{"formula": "oxygen-vacancy–fluorine complex near the interface of o-Hf₀.₅Zr₀.₅O₂(100) grown on a-SiO₂", "case": "orthorhombic Hf₀.₅Zr₀.₅O₂ side, distance to interface 1 = 1.8 Å", "xc": "hybrid DFT (HSE06)", "remark": "one site in one model; one charge is only metastable; this method missed its lab check", "defect charge transition energy (0/-1) above the valence band edge of orthorhombic Hf₀.₅Zr₀.₅O₂ [eV]": 5.63}
{"formula": "an O vacancy with added 2 F near the interface of orthorhombic Hf0.5Zr0.5O2(100) on amorphous Al2O3", "case": "0.0 Å into the amorphous Al2O3 from interface 1", "xc": "HISS", "remark": "one site in one model; the glass itself may hold the carrier; the same calculation in HSE06 missed its lab check", "defect charge transition energy (0/-2) above the valence band edge of orthorhombic Hf₀.₅Zr₀.₅O₂ [eV]": 6.20}